Calculated properties

We ran r²SCAN on HSE06 geometries on the scandium-magnesium pair (Sc_{Al}–Mg_{Al}) in aluminium nitride (charge 0, spin 1/2, about Cs symmetry, nucleus: Al with 4 N at 1.87 to 1.91 Å, 1.91 Å from the atom with the most spin, mean of 2 alike) and found that its quadrupole coupling eQVzz/h of ²⁷Al is 5.00 MHz and its net spin on the atom (in its Voronoi cell) is -0.004 electrons.